1. Nb5Ru (space group Cmmm): DFT-PBEsol reflectance at 589 nm 67.88 %, extinction coefficient at 589 nm 4.597, refractive index at 193 nm 0.961, extinction coefficient at 193 nm 2.761
2. GaInSbAs (space group P1): SCAN reflectance at 589 nm 42.20 %, refractive index at 589 nm 4.125, extinction coefficient at 589 nm 1.510, refractive index at 193 nm 0.936, extinction coefficient at 193 nm 2.356
3. TlCrBF6 (space group P1): DFT-HSE06 reflectance at 589 nm 3.438 %, refractive index at 589 nm 1.455, extinction coefficient at 589 nm 0.000, refractive index at 193 nm 1.708, extinction coefficient at 193 nm 0.128
4. 3R-AgAlO2, tellurium-on-silver substitution, doped with 25% tellurium: MS2 reflectance at 589 nm 22.26 %, refractive index at 589 nm 2.776, extinction coefficient at 589 nm 0.158, refractive index at 193 nm 1.559, extinction coefficient at 193 nm 1.111
5. Ag2Au3Sn (space group C2): mTASK reflectance at 589 nm 75.30 %, refractive index at 589 nm 1.722, extinction coefficient at 589 nm 4.526, refractive index at 193 nm 1.278, extinction coefficient at 193 nm 1.562
6. zincite (ZnO), scandium-on-zinc substitution, site fraction 1/18: DFT-r2SCAN reflectance at 589 nm 5.726 %, refractive index at 589 nm 1.628, extinction coefficient at 589 nm 0.029, refractive index at 193 nm 2.118, extinction coefficient at 193 nm 0.634
7. TaTiPtAl3 (space group P63mc): revTPSS reflectance at 589 nm 53.91 %, refractive index at 589 nm 3.462, extinction coefficient at 589 nm 3.183, refractive index at 193 nm 1.698, extinction coefficient at 193 nm 2.607
8. Hf3Ru2NiGa2Al (space group Amm2): DFT-r2SCAN reflectance at 589 nm 52.72 %, refractive index at 589 nm 3.417, extinction coefficient at 589 nm 3.065, refractive index at 193 nm 1.514, extinction coefficient at 193 nm 2.475
9. Ni3Si4 (space group C2/m): DFT-PBEsol reflectance at 589 nm 51.29 %, refractive index at 589 nm 3.663, extinction coefficient at 589 nm 2.887, refractive index at 193 nm 1.509, extinction coefficient at 193 nm 2.612
10. BaSr3O8 (space group Pmm2): DFT-r2SCAN reflectance at 589 nm 7.195 %, refractive index at 589 nm 1.733, extinction coefficient at 589 nm 0.000, refractive index at 193 nm 1.972, extinction coefficient at 193 nm 0.149
11. TaNbVN3 (space group P3m1), C substituting for N (next to 3 Nb and 3 Ta), 16.7% C: DFT-r2SCAN reflectance at 589 nm 46.33 %, refractive index at 193 nm 2.365
12. Co10CuNi (space group Cm): DFT-r2SCAN reflectance at 589 nm 67.92 %, refractive index at 589 nm 3.290, refractive index at 193 nm 1.258
13. In5CP2N2 (space group C2/m): DFT-PBEsol reflectance at 589 nm 37.91 %, refractive index at 589 nm 3.623, extinction coefficient at 589 nm 1.403, refractive index at 193 nm 1.307, extinction coefficient at 193 nm 1.891
14. W2HfTiSi2Ge6 (space group C2): DFT-PBEsol reflectance at 589 nm 52.13 %, refractive index at 589 nm 4.201, extinction coefficient at 589 nm 2.838, refractive index at 193 nm 1.700, extinction coefficient at 193 nm 3.405
15. Au3Ag (space group Pmm2): SCAN+rVV10 reflectance at 589 nm 71.22 %, refractive index at 589 nm 0.983, extinction coefficient at 589 nm 3.119, refractive index at 193 nm 1.427, extinction coefficient at 193 nm 1.358
16. AgAu4Sn (space group C2/m): DFT-PBEsol reflectance at 589 nm 72.83 %, refractive index at 589 nm 1.705, extinction coefficient at 589 nm 4.216, refractive index at 193 nm 1.482, extinction coefficient at 193 nm 1.676